DFT results

SnSi2Ge3 (P3m1) by optB88-vdW → D(E) averaged from about 0.4 eV below to about 0.4 eV above E_F 0.086 states/eV per atom
ordered Hf0.5Zr0.5H2 (Imma), neutral hydrogen vacancy (next to 6 H, 3 Hf and 1 Zr), 24 atoms/cell by r2SCAN+D3(BJ) → D(E) averaged from about 0.4 eV below to about 0.4 eV above E_F 0.215 states/eV per atom
cubic Laves phase MgZn2, gallium substituting for zinc, 1 out of 16 by GGA-PBE (remark: doubtful: the k-mesh, or the interpolation on it, may be too coarse) → D(E) averaged from about 0.4 eV below to about 0.4 eV above E_F 0.309 states/eV per atom
Ta2NbN3 (P-6), zirconium substituting for tantalum (3-fold site), 1 out of 12 by GGA-PBEsol → D(E) averaged from about 0.4 eV below to about 0.4 eV above E_F 0.097 states/eV per atom
In3AsSb2 (Cmc21) by revPBE → D(E) averaged from about 0.4 eV below to about 0.4 eV above E_F 0.340 states/eV per atom
MoCrC2 (P63/mmc) by DFT-LDA → D(E) averaged from about 0.4 eV below to about 0.4 eV above E_F 0.377 states/eV per atom
Pt7Cu (Fm-3m), neutral N interstitial, 32-atom cell by GGA-PBE → D(E) averaged from about 0.4 eV below to about 0.4 eV above E_F 1.065 states/eV per atom
face-centered cubic Cu, zinc at a substitutional site, 1 out of 27 by DFT-LDA (remark: doubtful) → D(E) averaged from about 0.4 eV below to about 0.4 eV above E_F 0.268 states/eV per atom